Calculations on CaAg intermetallic in P4/mmm, No. 123 with PET-OMat-S (machine-learned potential) (remark: doubtful: the cell and its end members may not have kept one structure) yield a ΔH_mix from the Fm3̄m end members Ca and Ag of -320.8 meV atom⁻¹.